DFT results

We ran optPBE-vdW on Ir<sub>6</sub>SnGe<sub>2</sub>B<sub>6</sub> (Fmmm) (remark: doubtful: it includes the strain energy of another functional's geometry) and found that its mixing energy relative to Ir<sub>2</sub>GeB<sub>2</sub> and Ir<sub>2</sub>SnB<sub>2</sub> in the I4/mmm structure is 8.161 meV/atom.